According to MACE-MPA-0 (machine-learned potential), Hf₂TaC₂ in R3̄m has a C44 of 55.31 GPa, a Poisson's ratio (Hill) of 0.289, a longitudinal sound speed in the polycrystalline material of 4.933 km/s, a polycrystalline transverse sound velocity of 2.687 km/s and a θ_D^el of 368.7 K.
According to vdW-DF-cx, CdKN₃O₆ in R3 has a Voigt–Reuss–Hill shear modulus of 13.98 GPa, a VRH Young's modulus of 36.94 GPa, a C11 of 53.18 GPa, a C12 of 26.37 GPa and a C13 of 27.04 GPa.
According to r2SCAN+rVV10, ruthenium(III) iodide in P3̄1m has a volume per atom of 32.4 Å³ per atom.
According to DFT (LDA), MnSrSb₂ in P4/nmm has a ΔE_f of -0.44 eV/atom.
According to r2SCAN+D3(BJ), C10H10Au2Cl2N2Se2 in P-1 (remark: doubtful) has a conduction-band effective mass of 4.43 mₑ.
At the HISS level, ZnPdPt₂Mg₄ in R3̄m shows a volume per atom of 16.0 Å³ per atom.
At the r2SCAN+rVV10 level, Sn₂Y₃Mg in P4/mmm (lattice parameters set to MgY₃Ga₂ values) shows a density of states within about 0.2 eV of the Fermi energy of 0.488 states/eV per atom.
At the DFT-r2SCAN level, Cd₃Au₄Zr₂ in C2/m shows a ΔE_f of -0.40 eV/atom.
According to GLLB-SC, AlRbP in C2/m has a directionally averaged hole effective mass (harmonic mean) of 0.581 mₑ.
At the TPSS level, NaBe2Zn2P3 in R3m (R3m order with 67% unlike pairs) (remark: doubtful: it includes the strain energy of another functional's geometry) shows a relative energy taking the R3̄m atomic ordering with 67% unlike-species pairs as zero of -31.40 meV/atom.
At the GW (G₀W₀@r2SCAN) level, C₈H₂₆Al₂N₄ in P1̄ shows a computed E_g^dir of 6.374 eV.
At the rev-vdW-DF2 level, TiBaP₂ in R3̄m (lattice parameters set to BaHfP₂ values) shows a density of states within about 0.2 eV of the Fermi energy of 0.282 states/eV per atom and a mean magnitude of the group velocity on the Fermi surface of 4.371 10⁵ m/s.